Computed values

Formula, Symmetry, Case, Functional, Result
bcc lithium, -, geometry optimized at the r²SCAN level, HSE06, "product of bulk resistivity and electron mean free path, ρ₀λ, for constant mean free path 9.67 ×10⁻¹⁶ Ω m²"
CaPdCd, Pnma, "r2SCAN structure, axes b < a < c", r2SCAN, "a-axis ρ₀λ figure of merit in the constant-mean-free-path approximation 17.2 ×10⁻¹⁶ Ω m²; ρλ along the b axis at constant λ 14.4 ×10⁻¹⁶ Ω m²; (ρ₀λ)_c, constant mean free path 15.3 ×10⁻¹⁶ Ω m²; resistivity × mean free path (constant MFP, based on direction-averaged conductivity) 15.6 ×10⁻¹⁶ Ω m²"